* gas-phase dissociative electron attachment e⁻ + Fe(OH)(Me-amd) → Fe(Me-amd)⁻ + OH, Me-amd: N,N'-dimethylacetamidinato: B2GP-PLYP-D3(BJ)//ωB97X-D3(BJ) (remark: not checked against measurements) thermochemical threshold energy at 0 K 4.47 eV